Simulation summary

Compound & Space group & Case & Theory & Remark & Result \\
\hline
three-reactant thermal ALD of ruthenium on the Ru(0001) facet, with a Ru(CO)5 dose, then an O2 dose, then a NH3 dose & - & doses: 10 Pa for 2 s then 100 Pa for 10 s then 100 Pa for 10 s, with 5 s purges & a mean-field microkinetic model on r2SCAN+rVV10//rev-vdW-DF2 (worse than guessing on published processes) & this model missed its lab check; the model has no sink for the precursor's carbon, so any that stays limits growth; self-limited growth & net Ru GPC at 100 °C 4.3 atoms/nm² \\
InAlP2 (P-4m2) doped with cadmium to 6.8×10²⁰ cm⁻³ (6.25% of the indium sites) & - & ordered alloy supercell, periodic charge-neutral doping, pristine r2SCAN lattice constants, SOC not included & TASK on r2SCAN geometries & not checked against measurements & doped-to-undoped band velocity ratio at the Fermi surface, corrected for supercell band folding 0.95; unfolded spectral weight at the Fermi level 85 %; Cd contribution to the band at the Fermi level 4.7 %; replaced-atom character of the undoped band at the Fermi surface 1.0 % \\
m-HfO2(-111) surface, adsorbate-free & - & reaction AlMe2* → AlMe* + Me* (further dissociation; following AlMe3 → AlMe2* + Me*; the grafted Al is bonded to two O of the surface), in-plane supercell area of 1.31 nm² & HSE06-D3(BJ)//r2SCAN+rVV10 & - & calculated thin-slab band gap with surface states for the starting surface 4.17 eV; E_HOMO (slab, vs. vacuum, before reaction) -6.59 eV; energy of the slab's lowest unoccupied state relative to the vacuum level before reaction -2.42 eV; calculated HOMO–LUMO gap of the thin slab at the TS (including surface states) 4.32 eV; calculated electronic gap of the thin slab model with its surface states after reaction and before any product desorbs 4.32 eV \\
fluorine at a Σ5 coincidence-site-lattice symmetric tilt boundary in fcc Ir, (210) plane and [001] tilt axis & - & sitting substitutionally on Ir positions, solute excess counted as 1.21 solute atoms per nm² & PBEsol with spin–orbit coupling + Landauer transport & the same calculation in r2SCAN missed its lab check on pure metals' clean boundaries; may not be converged & excess specific resistance relative to the clean boundary 0.135 fΩ m²; area-specific resistance 0.634 fΩ m²; mean electron reflection probability 55.3 %; ballistic Landauer conductance per unit area 0.8732 ×10¹⁵ S/m² \\
MgO & Fm-3m & Sc on Mg's site next to Ti on Mg's site, charge +1, spin 1, about C2v symmetry, nucleus: O with 6 Mg at 2.08 to 2.11 Å, 4.7 Å from the atom with the most spin, mean of 2 alike & r2SCAN on HSE06 geometries & in a test radical the isotropic part was over 25% off the all-electron value & isotropic hyperfine parameter a for ¹⁷O -0.57 MHz; axial component of the ¹⁷O hyperfine tensor, (A∥ − A_iso)/2 -0.15 MHz \\
amorphous In-Ga-Zn oxide (In:Ga:Zn = 2:1:2) & - & O atom (neighbours Ga at 1.95 Å (which has 4 O), Ga at 1.99 Å (4 O), Zn at 2.11 Å (5 O), In at 2.33 Å (5 O); 1.64 Å from the defect) at an O vacancy (charge +2; the missing O was bonded to 2 In, 1 Ga and 1 Zn; nearest metals Ga at 1.6 Å, Zn at 1.9 Å, In at 2.5 Å, In at 2.7 Å and In at 3.3 Å), 1 eV broadening, energy scale calibrated to ZnO's measured peak & LAK with a full core hole on r2SCAN geometries & not checked against measurements; a learned potential made the glass; includes a lasting rearrangement of the glass & cross section at the 1st of 3 maxima in the O K-edge NEXAFS spectrum 1.17 Mb; σ_peak (O K-edge, 2nd of 3 peaks) 0.44 Mb; peak absorption cross section σ_peak at the oxygen K edge (3rd peak out of 3) 0.60 Mb \\
decomposition of adsorbed Si2H6 to adsorbed SiH3SiH2 and adsorbed H on silicon-terminated HfSi(210) (indexed with b < c < a) & - & - & r2SCAN+rVV10//rev-vdW-DF2 & the same calculation in rev-vdW-DF2 missed its lab check & transition-state level on the energy profile, with the gas-phase reactant as zero -1.66 eV \\
antiparallel bilayer of GaSe-type AlSe on GaSe in AbbA AccA stacking & - & stacking sequence read from the bottom up, capital letters denote anions, lattice-matched by strain & HSE06-D3(BJ) on r2SCAN+rVV10 geometries & not checked against measurements; sensitive to the layer spacing, which this method didn't relax & relative stacking energy (reference: AbbA BaaB) 95.43 meV per unit cell \\
solid Au(CNtBu)(CF3) (CF3 has SMILES F[C-](F)F) & - & disordered molecular crystal modeled as ordered, space group P21/c, 8 formula units in the primitive cell & rev-vdW-DF2 & this method missed its lab check on differences between like compounds & zero-point energy difference (gas − solid) -2.1 kJ mol⁻¹ \\
diamond cubic Si & Fd-3m & Zn on Si's site next to interstitial Cr, charge +1, spin 3/2, about C3v symmetry, nucleus: Si with 4 Si at 2.36 to 2.40 Å and 1 Cr at 2.87 Å, 2.87 Å from the atom with the most spin, mean of 3 alike & r2SCAN on HSE06 geometries & may be spin-contaminated; the isotropic part lacks core polarization & isotropic hyperfine constant a(²⁹Si) -1.37 MHz; anisotropic HF interaction constant b for ²⁹Si (defined by A∥ = a + 2b) -1.58 MHz \\
zincblende ZnS & F-43m, No. 216 & Ag–Na defect pair (AgZn–NaZn), ground-state structure at each charge state q & HSE06 & not checked against measurements & change in defect formation energy at -1.5% volumetric strain under hydrostatic deformation, charge state 0 152 meV; change in defect formation energy at +1.5% volumetric strain under hydrostatic deformation, charge state 0 -160 meV; formation energy relative to the unstrained crystal at -2% biaxial strain in the (001) plane, most stable orientation, defect charge 0 -20 meV; formation energy relative to the unstrained crystal at +2% biaxial strain in the (001) plane, most stable orientation, defect charge 0 -270 meV; strain-induced shift in formation energy for the lowest-energy defect orientation, uniaxial stress along [110], -1% strain, q = 0 -44 meV; strain-induced shift in formation energy for the lowest-energy defect orientation, uniaxial stress along [110], +1% strain, q = 0 -83 meV \\
ScAl & Pm-3m, No. 221 & freestanding 0.24-nm-thick (110)-oriented thin film, 1 atom thick, at 300 K, current in the [001] direction & r²SCAN & not checked against measurements; the relaxation wasn't fully converged; magnetic here, unlike the bulk, perhaps spuriously & ballistic conductance per unit width for a Fermi level shift of -0.2 eV 4.25 G₀/nm; ballistic conductance per unit width for a Fermi level shift of -0.1 eV 4.23 G₀/nm; ballistic conductance per unit width for a Fermi level shift of +0.1 eV 3.79 G₀/nm; ballistic conductance per unit width for a Fermi level shift of +0.2 eV 3.61 G₀/nm \\
hydroxylated cubic bixbyite In2O3(111) (3.4 bridging OH/nm²) & - & surface In atom (bonded to 5 O, and to N of the adsorbate; 1.5 Å below the adsorbate-free surface's top heavy atom) beside the adsorbed product of the step O-H* + Ta(NMe2)5 → O-Ta(NMe2)4* + HNMe2, adsorbed at an areal density of 0.56/nm² & PBEsol ΔSCF on r2SCAN+rVV10 geometries & its lab check passed, but had no case like this; its calibration, in a metal, may not carry over; the product may have lower forms & In 3d5/2 binding energy (referenced to the vacuum level of the adsorbate-free surface, calibrated to one measured line) 448.27 eV \\
sapphire (Al2O3) & - & Ca–Y defect pair (CaAl–YAl), ground-state structure at each charge state q & r²SCAN & the supercell may bias an open shell's anisotropy; not checked against measurements & strain derivative of the formation energy in charge state 0 under tensile biaxial strain in the (001) plane -786 meV/%; strain derivative of the defect formation energy for uniaxial stress along [100] (tensile strain positive), charge state 0, minimum over defect orientations -311 meV/%; dE_f/dε for uniaxial stress ∥ [100] (ε > 0 in tension, q = 0, max. over orientations) -257 meV/% \\
C & Fd-3m & N on C's site, net spin 1 μB at charge 0 and 0 μB at charge -1 & HISS & this method missed its lab check & (0/1−) thermodynamic transition level above the valence band edge 5.10 eV; (0/1−) thermodynamic transition level below the conduction band edge 0.92 eV \\
reaction Cu(CF2C(O)CHC(CF3)O)(hfac)* → Cu(hfac)* + CF2C(O)CHC(CF3)O* on Al/Cu-terminated η2-CuAl(001) (axes b < c < a) & - & hfac: hexafluoroacetylacetonate & optB88-vdW//rev-vdW-DF2 & this method puts whole depositions too far uphill & energy change of the surface reaction, each species adsorbed on its own -1.09 eV \\
bare tetragonal SrTiO3(001), TiO2-ended & - & ordered monolayer of the thiol C4H10S (R-SH → RS* + H*, R = butyl, H* on a surface anion), 4.95 molecules per nm², 3 per cell & r2SCAN+rVV10 on rev-vdW-DF2 geometries & not checked against measurements; protons moved, so the layer isn't quite the equation's product & SAM formation energy per molecule vs the unfunctionalized surface and gas-phase precursor (negative if exothermic) -1.45 eV \\
a bilayer of α-In2Se3-type In2S3 (fourfold side down) on α-In2Se3-type In2S3 (fourfold side up) midway between AcBbA BcCaB and AcBbA CaAbC stacking & - & at -2% biaxial strain, sites lettered from the bottom, anions in capitals & rev-vdW-DF2 & not checked against measurements; a layer's own planes slip at some shifts, so it may keep its form only by symmetry & total energy with respect to the AcBbA BcCaB configuration 17.22 meV per unit cell; vertical separation between the closest atomic planes of neighboring layers 3.102 Å \\
amorphous ternary oxide containing indium and zinc in a mole ratio of 5 to 1 & - & O atom (bonded to 2 In and 2 Zn; 2.71 Å from the defect) at interstitial H (charge +1; as a hydroxyl; nearest metals In at 2.4 Å, In at 2.6 Å, Zn at 2.8 Å, In at 2.8 Å and In at 2.8 Å) & r²SCAN & not checked against measurements; a learned potential made the glass; without the cell's charged background, about 0.2 eV higher per unit of positive charge; with the core hole its sign may differ & initial-state O 1s core-level binding energy shift relative to the O average in the defect-free film -0.36 eV; O 1s binding energy shift in the initial-state approximation, relative to the same atom without the defect 0.03 eV \\
O on C's site with added H near the interface of nitrided SiO2 on the polar faces of 4H-SiC & - & interface 1, nitrided SiO2 against the Si face ((0001)) of 4H-SiC, 6.8 Å into the 4H-SiC & HSE06 & one site in one model; the passivant doesn't stay bonded at the defect; this method missed its lab check & thermodynamic transition level ε(+3/+1) relative to the 4H-SiC valence band maximum 0.34 eV; thermodynamic transition level ε(+1/0) relative to the 4H-SiC valence band maximum 2.87 eV; thermodynamic transition level ε(0/-1) relative to the 4H-SiC valence band maximum 3.02 eV \\
zincblende ZnTe & - & Cl–P defect pair (ClTe–PTe), charge 0, Cs symmetry, local vibrational mode: the highest of 9, mainly a stretch of Zn-P & HSE06 at r2SCAN's lattice & - & ω_harm (64-site cell, 1 k-point) 374 cm⁻¹ \\
(001)-oriented polar orthorhombic Hf0.5Zr0.5O2 (space group Pca2_1) between short-circuited (110)-oriented tungsten electrodes & - & 8 cation planes thick, ordered alloy, bcc W strained to fit the film, abrupt single-domain model, polarization counted from cubic fluorite, with Al in place of all the outermost cations and 1/2 O removed for each outermost cation at its top interface, at the bottom electrode & PBEsol with a finer k-mesh on r2SCAN+rVV10 geometries & the same calculation in r2SCAN+rVV10 missed its lab check; includes any change in the interface's bonding & change in the interfacial barrier EC − EF on ferroelectric switching (P away from minus toward the electrode) -0.48 eV \\
amorphous MgAl2O4 & - & one He atom, at one cell's bottleneck, in a ring of 3 Al, 1 Mg and 4 O atoms, centred 1.68 Å from the nearest atom of the undisturbed glass, closest contact He to Al 1.93 Å, at the transition state & r2SCAN+rVV10 & a learned potential made the glass & QTAIM charge of He -0.06 e; largest atomic displacement u_max (glass atoms only) 0.32 Å; host strain energy 0.30 eV \\
cation-anion co-doped m-ZrO2 (P21/c), V on 3.12% of cation sites, N on 1.56% of anion sites & - & stress-free, Zr31VO63N SQS supercell, one configuration & PBEsol & not checked against measurements & shortest lattice parameter of the pseudocubic cell 5.125 Å; median of the three pseudocubic lattice parameters 5.198 Å; length of the longest pseudocubic cell edge 5.292 Å \\